| Formula | Symmetry | Functional | Result | experiment |
|---|---|---|---|---|
| LiSc5Zr3N9 | Imm2 | DFT (r2SCAN) | ρ 5.07 g/cc; energy above the lowest-energy combination of other phases 20 meV per atom; cohesive energy per atom 6.55 eV atom⁻¹; DOS at the Fermi level 0.10 per eV per atom | - |
| Ca4Nd2Sn2CO | P4/mmm | DFT (r2SCAN) | ρ 4.87 g/cc; energy above the lowest-energy combination of other phases 23 meV per atom; DOS at the Fermi level 0.08 per eV per atom | - |
| Au5CdSi | P4/mmm | DFT (r2SCAN) | ρ 14.92 g/cc; cohesive energy per atom 3.35 eV atom⁻¹; DOS at the Fermi level 0.296 per eV per atom | - |
| rhombohedral SnHg2Li8 | R-3m | DFT (r2SCAN) | ρ 4.93 g/cc; energy above the lowest-energy combination of other phases 11 meV per atom; cohesive energy per atom 1.87 eV atom⁻¹; DOS at the Fermi level 0.36 per eV per atom | - |
| tetragonal AlFe2 | I4/mmm | DFT (r2SCAN) | ρ 6.19 g/cc; energy above the lowest-energy combination of other phases 27 meV per atom; cohesive energy per atom 4.51 eV atom⁻¹; DOS at the Fermi level 0.41 per eV per atom | - |
| hexagonal tantalum(IV) carbide (TaC) | P63/mmc | DFT (r2SCAN) | ρ 14.46 g/cc; energy above the lowest-energy combination of other phases 10 meV per atom; cohesive energy per atom 8.46 eV atom⁻¹; DOS at the Fermi level 0.17 per eV per atom | TaC (B1, Fm-3m): cohesive energy 1635 kJ/mol, or 8.473 eV per atom; TaC (Fm-3m): density 14.3 g/cm³ (298 K) |
| monoclinic Bi3SbS6 | Pc | r²SCAN+rVV10 | ρ 5.45 g/cc; energy above the lowest-energy combination of other phases 330 meV per atom; cohesive energy per atom 2.98 eV atom⁻¹ | - |
| monoclinic Ta2Zr2HfO11 | C2 | DFT (r2SCAN) | ρ 6.62 g/cc; cohesive energy per atom 7.50 eV atom⁻¹ | - |
| cubic RhCoFe2 | Fm-3m | DFT (r2SCAN) | ρ 9.06 g/cc; energy above the lowest-energy combination of other phases 33 meV per atom; cohesive energy per atom 5.07 eV atom⁻¹; DOS at the Fermi level 0.63 per eV per atom | - |
| tetragonal silver indium disulfide (AgInS2) | P41212 | DFT (r2SCAN) | ρ 4.61 g/cc; energy above the lowest-energy combination of other phases 45 meV per atom; cohesive energy per atom 3.33 eV atom⁻¹ | AgInS2 (chalcopyrite, I-42d): density 5 g/cm³ (low-temperature form) |
| tetragonal AlCuGeSe4 | I-4 | DFT (r2SCAN) | ρ 4.85 g/cc; energy above the lowest-energy combination of other phases -4 meV per atom; cohesive energy per atom 3.64 eV atom⁻¹ | AlCuGeSe4 (tetragonal): density 4.75 g/cm³ (experimental density) |
| trigonal Ni2SrF6 | P-31m | r²SCAN+U | ρ 4.24 g/cc; energy above the lowest-energy combination of other phases 14 meV per atom | - |